We ran r²SCAN+rVV10 on a surface O atom (bonded to 2 Hf, and to Hf of the adsorbate; 0.1 Å below the adsorbate-free surface's top heavy atom) beside reacted Hf(NMe2)4 (turned into C8H25HfN4 (with H from the slab, on Hf and O)) on hydroxylated monoclinic HfO2(001), with 7.6 bridging OH per nm² (coverage 0.95 per nm²) (remark: other products may be lower) and found that its shortest bond length O-Hf is 2.08 Å, its longest bond length O-Hf is 2.09 Å and its bond length O-Hf (to the adsorbate) is 2.14 Å.